Calculated properties

Ru(0001) slab with an ordered (2×2) overlayer of O adatoms in threefold hcp positions (¼ monolayer), C atom (in C3H9AlN; bonded to 3 H and N; one of 3 alike) of reacted AlH3(NMe3) (split into C3H11AlN (on O and Ru) and H (on Ru)), θ = 0.99 nm⁻² / r²SCAN+rVV10 (remark: other products may be lower) / C–H bond length: 1.09 Å / C–N bond length: 1.48 Å / height relative to the topmost heavy atom of the surface before adsorption: 3.3 Å